DFT results

Task: estimate the DD-PBE0 on HSE06 geometries result for an Al–vacancy defect pair (Al_{Zr}–V_{O}) in ordered Hf₀.₅Zr₀.₅O₂ [#7] (polar orthorhombic phase, Hf and Zr in alternate (001) planes, charge 0, spin 1/2, on the O site with 2 Hf and 2 Zr at a mean 2.19 Å, about C1 symmetry, nucleus: Zr with 6 O at 2.04 to 2.24 Å, with the most spin) (remark: hardly checked against measurements for such a metal; the orbital term is left out, and may be large; the isotropic part lacks core polarization).
Answer: ⁹¹Zr anisotropic hyperfine coupling constant b (A∥ = a + 2b) -13.5 MHz

Q: What does PBEsol on HSE06 geometries give for Zr-site Ru (Ru_{Zr}) in baddeleyite (zirconia) (charge -3, spin 1/2, about C1 symmetry, nucleus: Zr with 7 O at 1.98 to 2.30 Å, 3.65 Å from the atom with the most spin) (remark: hardly checked against measurements for such a metal; this charge is never the stable one; the isotropic part lacks core polarization)?
A: The ⁹¹Zr anisotropic hyperfine coupling constant b (A∥ = a + 2b) is -0.69 MHz.

Q: What does DD-PBE0 on HSE06 geometries give for a Zr–O defect pair (Zr_{Si}–Oᵢ) in low quartz (silica) (charge +1, spin 1/2, about C1 symmetry, nucleus: Zr with 6 O at 1.89 to 2.52 Å, part of the defect, 2.32 Å from the atom with the most spin) (remark: the isotropic part lacks core polarization)?
A: The ⁹¹Zr anisotropic hyperfine coupling constant b (A∥ = a + 2b) is -0.35 MHz.